Calculated properties

We ran r²SCAN on ytterbium trihydride (YbH₃) in Fm-3m and found that its average volume per atom is 8.1 A^3/atom.
When Tl₅Te₃ in I4/mcm is calculated with r2SCAN+rVV10, the mass density is 9.19 g/cm3, the energy above the lowest-energy combination of other phases is -28 meV per atom, the cohesive energy is 2.75 eV/atom and the total DOS at the Fermi energy is 0.31 per eV per atom. Experimentally, Tl5Te3 (I4/mcm) has a density of 9.29 g/cm³ (Cr5B3 type, X-ray density, X-ray diffraction).
When cobalt monogermanide (CoGe) in P6/mmm is calculated with r²SCAN, the magnetic moment is 0.00 μB/atom.
We ran PBE on Ca₂FeClF₆ in P4/mmm and found that its magnetization μ_0M (PBE) is 0.00 T.